Calculated properties

PBEsol predicts that a (11-20) slab of lithium niobite (LiNbO2) (5.8 Å slab) (remark: doubtful: it includes the strain energy of another functional's geometry) has a surface energy σ of 2.57 J/m^2. WC gives a L12 Ni3Fe(1 1 1) slab [Pm-3m] (8.2 Å slab) a N(E) within ~0.2 eV of E_F of 0.856 states/eV per atom, a spin polarisation in the vicinity of the Fermi level of -67.54 % and a largest atomic spin magnetic moment of 2.948 μB. optB88-vdW gives a two-dimensional crystal of Ga2SeS [P3m1] (3-layer) (remark: doubtful) an E_vac − E_CBM of 4.16 eV. PBE gives Zn on the Au site (site 2 of 3) in Au5CuSn6 [P-3m1] (20% Zn-doped) a N(E) within ~0.4 eV of E_F of 0.357 states/eV per atom. MEAM (force field) gives MnFe6 [C2/m] an incompressibility of 165 GPa. PBEsol gives the (001) surface of CrB-type YbSi [Cmcm] (7.7 Å film) (remark: doubtful) a N(E) within ~0.2 eV of E_F of 0.496 states/eV per atom. r²SCAN gives a MgMnGe(1 0 0) slab [P4/nmm] (9.7 Å slab) (remark: doubtful) a workfunction of 4.12 eV. LDA predicts that the (11-20) surface of Sn2CGe [P3m1] (5.9 Å film) (remark: doubtful) has a N(E) within ~0.2 eV of E_F of 0.235 states/eV per atom. PW91 gives Li6AgZn [R-3m] a N(E) within ~0.4 eV of E_F of 0.417 states/eV per atom. HSE06@PBE predicts that a (001) film of AgCl (about 11 Å thick) has an E_vac − E_CBM of 4.14 eV. HSE06@PBE gives neutral antisite B on the Ga sublattice in calcite-type GaBO3 [R-3c] (calculated in a cell of 40 atoms) a calculated widest band gap in the vicinity of the Fermi level of 5.636 eV and a calculated highest occupied to lowest unoccupied eigenvalue gap of 5.636 eV. PBEsol gives a two-dimensional crystal of InGaSe2 [R3m] (2-layer) (remark: doubtful) an IP of 5.77 eV. r²SCAN predicts that a two-dimensional crystal of TaTe2 has a workfunction of 4.97 eV. r²SCAN gives S substituting for Cl in HCdOCl [P63mc] (1 in 8) a total magnetic moment per cell of 0.999 μB and a largest atomic spin magnetic moment of 0.453 μB. HSE06@PBE predicts that Ge2SiN4 [P21/m] has a calculated widest band gap in the vicinity of the Fermi level of 4.155 eV and a calculated highest occupied to lowest unoccupied eigenvalue gap of 4.155 eV. r²SCAN gives a MgCd2Zn3O6(10-10) slab [P31m] (5.1 Å slab) an average distance from each atom to its closest neighbor of 1.938 angstrom, a film thickness (nucleus to nucleus) of 3.281 angstrom and a minimum atomic pair distance r_min of 1.862 angstrom.